{"formula": "Ti4Mn3Al", "sg": "P4/mmm, #123", "xc": "DFT-r2SCAN", "interband imaginary permittivity ε″ at 0.5 eV": 35, "interband imaginary permittivity ε″ at 0.75 eV": 29, "interband imaginary permittivity ε″ at 1 eV": 33, "interband imaginary permittivity ε″ at 1.25 eV": 33, "interband imaginary permittivity ε″ at 1.5 eV": 31, "interband imaginary permittivity ε″ at 2 eV": 26}